Co at the Pt position in La₂PtPd₅ in Pbam (on 1 of 4 sublattice sites) was studied in MACE-MPA-0 (machine-learned potential), where its energy of substitution equals 1.98 eV.
Within DFT (LDA), Co at the Pd position in a sheet of FePd₂O₆ (on 1 of 8 sublattice sites) (remark: doubtful: it includes the strain energy of another functional's geometry) is found to have an energy of substitution of -2.64 eV.
Within DFT-HSE06, Al at the Si position (site 1 of 4) in ordered W₀.₅Mo₀.₅Si₂C₃ in P3m1 (on 1 of 16 sublattice sites) (remark: doubtful: it includes the strain energy of another functional's geometry) is found to have an energy of substitution of 0.40 eV.
Pd at the Ru position (site 1 of 2) in Ru₂CoNiAl₄ in P4/mmm (on 1 of 8 sublattice sites) was studied in MACE-MPA-0 (machine-learned potential), where its energy of substitution equals -0.21 eV.
Cd at the Al position in MnAl₁₂ in Im3̄ (on 1 of 24 sublattice sites) was studied in OFR2 (remark: doubtful: it includes the strain energy of another functional's geometry), where its energy of substitution equals 0.71 eV.
Sb at the Hf position (site 2 of 2) in Hf₂TaSnS₈ in P3m1 (on 1 of 8 sublattice sites) was studied in DFT-r2SCAN (remark: doubtful: it includes the strain energy of another functional's geometry), where its energy of substitution equals 5.26 eV.
Within r2SCAN+D3(BJ)-ATM+SOC, C substituting for N (next to 6 Nb) in TiNb2N3 in P-6m2 (1 in 12) is found to have an energy of substitution of 2.17 eV.
Within DFT-HSE06, In at the Ge position in Zr₃Nb₂Ge₃ in P6₃/mcm (on 1 of 12 sublattice sites) is found to have an energy of substitution of 1.68 eV.
As at the N position (site 1 of 3) in In₂Al₂N₃P in Pm (on 1 of 12 sublattice sites) was studied in DFT-r2SCAN, where its energy of substitution equals 0.07 eV.
Within r2SCAN+SOC, Sr at the Na position in NaBaAgSnSe₄ in I4̄ (on 1 of 4 sublattice sites) (remark: doubtful: it includes the strain energy of another functional's geometry) is found to have an energy of substitution of -0.60 eV.
Within MACE-MPA-0 (machine-learned potential), Cu at the Ag position in Au₅Ag in Cmmm (on 1 of 6 sublattice sites) is found to have an energy of substitution of 0.16 eV.
Mg at the Al position (next to 8 Al and 4 Rh) in Rh₂Al₅ in P6₃/mmc (on 1 of 20 sublattice sites) was studied in rev-vdW-DF2 (remark: doubtful: it includes the strain energy of another functional's geometry), where its energy of substitution equals 0.66 eV.
Within DFT-HSE06, Pt at the Cu position in La₂Ni₃CuAs₄ in P4̄m2 (on 1 of 4 sublattice sites) (remark: doubtful: it includes the strain energy of another functional's geometry) is found to have an energy of substitution of -0.52 eV.
S at the Te position (site 2 of 5) in ordered Sn₀.₁₂₅Ge₀.₈₇₅Se₀.₃₇₅Te₀.₆₂₅ in Pm (on 1 of 10 sublattice sites) was studied in DFT-r2SCAN, where its energy of substitution equals -0.30 eV.
Within DFT-r2SCAN, Ge at the Ta position in M-YTaO₄ in C2/c (on 1 of 4 sublattice sites) is found to have an energy of substitution of 7.01 eV.
Within DFT-HSE06, vanadium at the Pt position in L10 PtMn (on 1 of 16 sublattice sites) (remark: doubtful: it includes the strain energy of another functional's geometry) is found to have an energy of substitution of 2.32 eV.